At the r²SCAN+rVV10 level, an isolated slab of 6 cation layers cleaved from bulk rutile GeO₂ (P42/mnm) along the (110) plane (2 × 1 lateral supercell, no passivation, Sc_Ge ×2 and V_O ×1 per 36 Å² cell, dopants in the outermost cation plane) (remark: this method missed its lab check) shows an E_seg, energy with the dopants at the segregated site minus that with them at the film center of -1.435 eV per Sc.